DFT results

BiSbTe3, isolated sheet by GGA-PBEsol -> ionization potential (IP) 5.16 eV
InSe, isolated sheet, +3% biaxial strain in its plane by PBE+D3(BJ) -> ionization potential (IP) 5.85 eV
VS2, isolated sheet by PBEsol+U -> ionization potential (IP) 6.32 eV
SnP2S6, isolated sheet, +2% biaxial strain in its plane by GGA-PBE -> ionization potential (IP) 6.45 eV
HfTiSe4, isolated sheet, +1% uniaxial strain along a shortest lattice vector by r²SCAN -> ionization potential (IP) 5.57 eV
MoSSe, isolated sheet by GGA-PBE (remark: doubtful) -> ionization potential (IP) 6.04 eV
MoSTe, isolated sheet, +3% biaxial strain in its plane by SCAN (remark: doubtful) -> ionization potential (IP) 4.45 eV
MoTe4Br, isolated sheet, +2% uniaxial strain in its plane, at right angles to a shortest lattice vector by HSE06@PBE -> ionization potential (IP) 5.25 eV
BN, sheet, -0.75% biaxial strain in its plane by DFT-LDA -> ionization potential (IP) 6.19 eV
Sn2CO2, isolated sheet, +1.5% biaxial strain in its plane by HSE06@PBE -> ionization potential (IP) 7.91 eV
GeSnS2Se2, sheet, -2.4% uniaxial strain along a shortest lattice vector by HSEsol -> ionization potential (IP) 6.31 eV
Cd2SSe, isolated sheet, on the lattice of Sn2SSe by WC -> ionization potential (IP) 5.40 eV
GaS, isolated sheet by r²SCAN -> ionization potential (IP) 6.51 eV
ZrTiSnSe6, isolated sheet, +2.4% biaxial strain in its plane by r²SCAN -> ionization potential (IP) 6.22 eV
CdI2, isolated sheet by HSE06@PBE -> ionization potential (IP) 6.85 eV
Sn3MgO4, isolated sheet by HSE06@PBE (remark: doubtful) -> ionization potential (IP) 6.02 eV